First-principles data

At the LAK level, Ta3Mo5 (space group R32, no. 155) shows a calculated band gap of 0.00 eV.